OsB (P-6m2) / r2SCAN / density: 16.18 g/cm³ / cohesive energy: 7.42 eV/atom / states at Fermi level: 0.24 per eV per atom
FeNiP4 (P21) / PBE / density: 4.94 g/cm³ / energy above competing phases: 20 meV/atom / cohesive energy: 4.40 eV/atom
Sr2NiCu3Ga2 (R3m) / r2SCAN+rVV10 / density: 5.83 g/cm³ / energy above competing phases: 8 meV/atom / cohesive energy: 3.69 eV/atom / states at Fermi level: 0.47 per eV per atom
Li2AuSn (F-43m) / PBEsol / density: 8.20 g/cm³ / states at Fermi level: 0.25 per eV per atom
NaLaRuH6 (F-43m) / r2SCAN / density: 4.61 g/cm³ / energy above competing phases: -121 meV/atom / cohesive energy: 3.41 eV/atom
double perovskite Ba2MgTeO6 / r2SCAN+rVV10 / density: 6.52 g/cm³ / energy above competing phases: -91 meV/atom / cohesive energy: 5.19 eV/atom
Rh2CoIn (Fm-3m) / r2SCAN / density: 10.75 g/cm³ / cohesive energy: 4.67 eV/atom / states at Fermi level: 1.351 per eV per atom
I-Cu2WS4 (I-42m) / r2SCAN+D4 / density: 4.91 g/cm³ / energy above competing phases: 29 meV/atom
TlLuS2 (P-3m1) / r2SCAN+rVV10 / density: 7.40 g/cm³ / cohesive energy: 4.93 eV/atom
Na4SrBi2 (R-3m) / r2SCAN+rVV10 / density: 4.58 g/cm³ / energy above competing phases: 27 meV/atom / cohesive energy: 2.30 eV/atom
Cs2PbSe2 (Pm) / r2SCAN / density: 4.80 g/cm³ / energy above competing phases: 58 meV/atom / cohesive energy: 2.86 eV/atom
Rb2TlLuF6 (Fm-3m) / r2SCAN / density: 5.19 g/cm³ / energy above competing phases: 71 meV/atom / cohesive energy: 4.59 eV/atom
SrInN (P4/nmm) / r2SCAN+rVV10 / density: 5.83 g/cm³ / energy above competing phases: 25 meV/atom / cohesive energy: 3.78 eV/atom / states at Fermi level: 0.16 per eV per atom
NaPd2H2 (I4/mmm) / r2SCAN / density: 7.23 g/cm³ / energy above competing phases: 73 meV/atom / cohesive energy: 2.95 eV/atom / states at Fermi level: 0.17 per eV per atom
K2PtBr6 (I4/m) / r2SCAN+rVV10 / density: 4.71 g/cm³ / energy above competing phases: -93 meV/atom / cohesive energy: 3.02 eV/atom [lab value: K2PtBr6 (Fm-3m): density 4.66 g/cm³ (297 K)]
KGeBr3 (R3c) / r2SCAN+rVV10 / density: 3.45 g/cm³ / energy above competing phases: 23 meV/atom / cohesive energy: 3.02 eV/atom